Computed values

Crystal & Case & Method & Remark & Fermi level above the amorphous ZrO₂ VBM at which charge states +2 and +1 have equal formation energy [eV] \\
\hline
an O vacancy with added H near the interface of amorphous ZrO2 on amorphous Al2O3 & 0.1 Å into the amorphous Al2O3 from interface 1 & hybrid DFT (HSE06) & one site in one model; a metastable level; the passivant doesn't stay bonded at the defect; the defect moves or rebonds away from this site; a nearby site is lower; a lower state of another sort isn't counted; includes a wider rearrangement of the stack; this method missed its lab check & 2.66 \\